Simulation summary

At the DFT-HSE06 level, Hf_Si-Hf_Si in quartz (silica) (space group P3_221, No. 154) (charge +1, spin 1/2, about C1 symmetry, nucleus: O with 1 Si at 1.61 Å and 1 Hf at 1.90 Å, 2.51 Å from the atom with the most spin) shows a ¹⁷O HFC principal value Aii (lowest in magnitude) of 1.44 MHz, a ¹⁷O HFC principal value Aii (second largest in magnitude) of 1.83 MHz, an oxygen-17 hyperfine interaction tensor eigenvalue farthest from zero of -25.7 MHz and a core-polarization contribution to the ¹⁷O isotropic hyperfine coupling constant of 7.38 MHz.